r²SCAN ΔSCF on r²SCAN+rVV10 geometries gives an F atom (in HF, which has no bond to the surface; bonded to H; donating an H bond to F) of reacted F2 (split into HF (with H from the slab, with no bond to the surface) and F (on Ru)) on Ru(0001) with 1 ML of H in fcc sites (surface coverage 0.99 nm⁻²) (remark: its lab check passed, but had no case like this; other products may be lower) a F 1s core-level binding energy relative to EF (calibrated against one experimental peak) of 685.40 eV.